* CoAuCuIn3 in P-3m1: SG4 density of states N(E) averaged over approximately EF ± 0.4 eV 0.624 states/eV per atom
* RhNiSi3Ge in P2/m: DFT-HSE06 (remark: doubtful: the average over energy may be far from the value at the Fermi level itself, and can even change the other way) density of states N(E) averaged over approximately EF ± 0.4 eV 0.175 states/eV per atom